Simulation summary

## Ti2Te3(100) in C2/m, 18.0 Å thick film
DFT (r2SCAN) results
mean density of states in a window of roughly ±0.2 eV centred on E_F: 0.678 states/eV per atom

## NbW4S5Se5 in Cm, sheet, 1 layer
rev-vdW-DF2 results
remark: doubtful: the average over energy may be far from the value at the Fermi level itself, and can even change the other way
mean density of states in a window of roughly ±0.2 eV centred on E_F: 0.302 states/eV per atom

## PtNi3Cu2Al4(11-20) in P3m1, 8.0 Å thick film
DFT (r2SCAN) results
mean density of states in a window of roughly ±0.2 eV centred on E_F: 0.499 states/eV per atom

## RuCoNi2 in R-3m, (10-10) surface, 5.9 Å film
DFT (r2SCAN) results
mean density of states in a window of roughly ±0.2 eV centred on E_F: 1.259 states/eV per atom
spin polarization ratio near the Fermi energy: -43.74 %
largest local magnetic moment (spin contribution): 2.064 μ_B

## BaLa2Se3 in P-3m1, (10-10) surface, 7.5 Å film
AM05 results
mean density of states in a window of roughly ±0.2 eV centred on E_F: 1.062 states/eV per atom

## dicobalt boride(100) in I4/mcm, 9.8 Å thick film
vdW-DF2 results
mean density of states in a window of roughly ±0.2 eV centred on E_F: 1.188 states/eV per atom
spin polarization ratio near the Fermi energy: -56.99 %
largest local magnetic moment (spin contribution): 1.361 μ_B

## Ti2PBi in P63/mmc, (11-20) surface, 9.1 Å film
DFT (r2SCAN) results
mean density of states in a window of roughly ±0.2 eV centred on E_F: 0.540 states/eV per atom

## Ca2MgPt2, (100) thin film, ~9 Å thick
DFT-PBEsol results
remark: doubtful
mean density of states in a window of roughly ±0.2 eV centred on E_F: 0.445 states/eV per atom

## MgScCu2(110) in Fm-3m, 8.9 Å thick film
DFT-PBEsol results
mean density of states in a window of roughly ±0.2 eV centred on E_F: 0.755 states/eV per atom

## Sc3NiGa3Ge2(10-10) in P-62m, 5.7 Å thick film
DFT-PBEsol results
mean density of states in a window of roughly ±0.2 eV centred on E_F: 0.392 states/eV per atom

## Ba6IrPt(11-20) in R-3, 11.4 Å thick film
HISS results
mean density of states in a window of roughly ±0.2 eV centred on E_F: 0.806 states/eV per atom

## Rh8Pd(110) in I4/mmm, 11.4 Å thick film
rVV10 results
mean density of states in a window of roughly ±0.2 eV centred on E_F: 1.620 states/eV per atom

## Fe2Co3Pt5 in P4/mmm
DFT (r2SCAN) results
mean density of states in a window of roughly ±0.2 eV centred on E_F: 0.681 states/eV per atom
spin polarization ratio near the Fermi energy: -58.25 %
largest local magnetic moment (spin contribution): 3.266 μ_B

## Nb8V2Mo, (100) film, about 8 Å thick (on the ordered crystal's own axes)
DFT-PBEsol results
mean density of states in a window of roughly ±0.2 eV centred on E_F: 1.344 states/eV per atom

## Ru2Co2NiSi10(110) in C2/m, 9.1 Å thick film
DFT (r2SCAN) results
mean density of states in a window of roughly ±0.2 eV centred on E_F: 0.367 states/eV per atom

## ordered VSnS2.5Se1.5 in Cm, ultrathin sheet, N = 2 layers
rVV10 results
mean density of states in a window of roughly ±0.2 eV centred on E_F: 0.472 states/eV per atom
spin polarization ratio near the Fermi energy: 45.19 %
largest local magnetic moment (spin contribution): 1.145 μ_B

## LaPdGaAl2, (100) thin film, ~9 Å thick ({100} of the parent tetragonal lattice)
BEEF-vdW results
mean density of states in a window of roughly ±0.2 eV centred on E_F: 0.670 states/eV per atom

## TaFeB4 in P6/mmm
PBEsol+SOC results
mean density of states in a window of roughly ±0.2 eV centred on E_F: 0.395 states/eV per atom

## SrCu2AsSb in P4/nmm
HSEsol results
mean density of states in a window of roughly ±0.2 eV centred on E_F: 0.324 states/eV per atom

## Hf2S3(010) in C2/m, 5.3 Å thick film
WC results
mean density of states in a window of roughly ±0.2 eV centred on E_F: 0.513 states/eV per atom

## RuAgCu2(11-20) in P3m1, 5.3 Å thick film
hybrid DFT (HSE06) results
mean density of states in a window of roughly ±0.2 eV centred on E_F: 0.380 states/eV per atom
spin polarization ratio near the Fermi energy: -1.02 %
largest local magnetic moment (spin contribution): 0.740 μ_B

## SrIrCoB2(100) in I-4m2, 5.6 Å thick film
BEEF-vdW results
mean density of states in a window of roughly ±0.2 eV centred on E_F: 0.567 states/eV per atom

## MgIr4, (110) thin film, parent-cubic {210} orientation, with a thickness of about 13 Å
DFT (r2SCAN) results
mean density of states in a window of roughly ±0.2 eV centred on E_F: 0.763 states/eV per atom

## Ta2NbP(010) in Cmcm, 9.6 Å thick film
r²SCAN+SOC results
mean density of states in a window of roughly ±0.2 eV centred on E_F: 0.728 states/eV per atom

## VMnRuCo(110) in F-43m, 4.1 Å thick film
PBEsol+SOC results
remark: doubtful
mean density of states in a window of roughly ±0.2 eV centred on E_F: 1.356 states/eV per atom
largest local magnetic moment (spin contribution): 3.613 μ_B
largest single-atom μ_orb (magnitude): 0.051 μ_B

## LaAuIn(001) in Pnma, 12.3 Å thick film
hybrid DFT (HSE06) results
mean density of states in a window of roughly ±0.2 eV centred on E_F: 0.411 states/eV per atom

## MgRuIrGe in F-43m
WC results
mean density of states in a window of roughly ±0.2 eV centred on E_F: 0.409 states/eV per atom
average v_F: 6.226 10⁵ m/s

## Sc3Ru2Co, (110) thin film, parent-cubic {110} orientation, with a thickness of about 9 Å
BEEF-vdW results
mean density of states in a window of roughly ±0.2 eV centred on E_F: 0.996 states/eV per atom

## Zr5FeZn4 in P4/mmm
r²SCAN+rVV10 results
mean density of states in a window of roughly ±0.2 eV centred on E_F: 0.403 states/eV per atom
spin polarization ratio near the Fermi energy: 10.61 %
largest local magnetic moment (spin contribution): 1.758 μ_B

## ScAg2Zn(110) in P4mm, 7.0 Å thick film
DFT (LDA) results
mean density of states in a window of roughly ±0.2 eV centred on E_F: 0.723 states/eV per atom

## IrRh2CoAl4(10-10) in R-3m, 6.0 Å thick film
DFT (r2SCAN) results
mean density of states in a window of roughly ±0.2 eV centred on E_F: 0.333 states/eV per atom
spin polarization ratio near the Fermi energy: -22.24 %
largest local magnetic moment (spin contribution): 1.427 μ_B

## Sc3Hf2ZrN6(010) in C2/m, 9.5 Å thick film
DFT-PBEsol results
mean density of states in a window of roughly ±0.2 eV centred on E_F: 0.470 states/eV per atom